tetragonal SnCuPd2 (No. 139), -4.5% biaxial strain in the (010) plane / r2SCAN / density of electronic states g(E) within roughly 0.2 eV on either side of the Fermi level 0.311 states/eV per atom / Fermi-surface average of vF 9.887 10⁵ m/s / E(ε) − E(0) 20.96 meV atom⁻¹ / mean in-plane stress σ∥ (positive = tensile) -5.093 GPa